First-principles data

| Formula | Space group | System | Theory | Remark | Result |
|---|---|---|---|---|---|
| HfZrO4 | Pc | La on Hf's site next to interstitial H, polar orthorhombic phase, Hf and Zr in alternate (001) planes, charge -1, spin 1/2, about C1 symmetry, nucleus: O with 1 H at 1.02 Å, 1 Hf at 2.09 Å, 1 Zr at 2.22 Å and 1 La at 2.48 Å, 3.51 Å from the atom with the most spin | r2SCAN on HSE06 geometries | this charge is never the stable one | ¹⁷O quadrupolar coupling constant CQ -6.43 MHz; local spin population from Voronoi analysis 0.072 electrons |
| aqueous conversion of [VF3(OH)(H2O)2]⁻ (distorted octahedral, triplet) to [VF3(OH)]⁻ (tetrahedral, triplet) | - | reaction balanced with liquid water | PBE0-D3(BJ)/SMD//B3LYP-D4 with no outer waters | not checked against measurements | standard-state Gibbs free energy change (25 °C) -0.8 kJ/mol |
| single interstitial Al atom in a-W2N | - | initially placed in the largest voids and relaxed, averaged over sites | RPBE on r2SCAN geometries | not checked against measurements; a learned potential made the glass; the glass settled further at some sites; an estimate, as the glass settled further at some sites | heat of solution relative to bulk Al 0.11 eV |
| restructured amorphous Ta2O5 surface bearing OH groups following uptake of 3.1 HCl per nm² | - | removal of one surface atom as H2O(g), 1.27 nm² supercell | r2SCAN+rVV10 | not checked against measurements; an upper bound; one patch of a glass that a learned potential made; the starting surface has a lower form | lowest-energy removal cost among the sites examined, any ligands taken off the surface 0.83 eV |
| the reaction Mo(N(CH3)2)4* → Mo(N(CH3)2)3* + N(CH3)2* on Si-terminated tetragonal MoSi2(112) precovered with 4.8 I per nm² | - | 1.65 nm² cell | harmonic transition-state theory on rev-vdW-DF2 | this method missed its lab check on clean surfaces' barriers; includes a transfer of charge that depends on the cell, and is probably overstated; the surface itself rearranges; the layer rearranges into a higher form than its reference, and a lower one may exist; only an estimate, as no saddle converged; may be too fast, as any rise to the separated fragments isn't counted | lg(k_fwd/s⁻¹) at 200 °C -4.4; lg(k_fwd/s⁻¹) at 300 °C -1.8; lg(k_fwd/s⁻¹) at 400 °C -0.1 |
| wurtzite AlN | P63mc | C on N's site next to a vacancy of Al, net spin 1 μB at charge +1 and 0 μB at charge 0, in a metastable form at charge +1 | DFT-r2SCAN | it has rearranged away from the named sites; one charge is never the lowest (negative U); the same atoms are lower as another defect; such energies were too low in their lab check | vertical emission energy for radiative electron capture at charge state +1 2.45 eV; Franck-Condon photoionization energy for electron release from charge 0 4.11 eV; classical (Franck-Condon) emission energy for radiative hole capture at charge 0 0.80 eV; vertical absorption energy for exciting a valence band electron to the defect at charge +1 2.46 eV |
| unpassivated tetragonal W2N(001) slab with the β-Mo2N structure | - | ordered monolayer of the thiol C10H5F17S (R-SH → RS* + ½ H2, R = 1H,1H,2H,2H-perfluorodecyl), 3.64 molecules/nm², 2 per cell | BEEF-vdW on rev-vdW-DF2 geometries | not checked against measurements; the uncoated surface has a lower, rebuilt form | average reaction energy per adsorbate (uncoated surface and gas as reference, negative = favourable) -2.68 eV |
| single interstitial In atom in a-Cu50Zr50 | - | initially placed in the largest voids and relaxed, averaged over sites | RPBE on r2SCAN geometries | the same calculation in r2SCAN missed its lab check; a learned potential made the glass; some hops don't start from their lowest state; some hops end in hardly any well; single hops understate the barrier to diffusion | Em of the easiest single hop 0.72 eV |